compound & system & functional & remark & adsorption energy E_ads (negative = exothermic) [eV] \\
\hline
BrF3 adsorbate on a hydroxylated α-Al2O3(0001) surface with a bridging OH coverage of 15.3 per nm² & coverage 0.73 per nm², intact & r²SCAN+rVV10 & not checked against measurements & -1.53 \\
HF-adsorbed α-cristobalite SiO2 (101) surface, 4.9 single silanol groups/nm² & coverage 0.61 per nm², intact & HSE06-D3//r²SCAN+rVV10 & the same calculation in r2SCAN+rVV10 missed its lab check & -0.67 \\
HCl adsorbed on F-terminated Si(111), with one F on each top Si atom & coverage 0.87 per nm², intact & CCSD(T)-corrected RPA+rSE//r²SCAN+rVV10 & not checked against measurements; an idealized termination & -0.10 \\
BCl3(ads) on bare monoclinic-phase HfO2(-111) & coverage 0.76 per nm², intact & rev-vdW-DF2//r²SCAN+rVV10 & not checked against measurements & -2.57 \\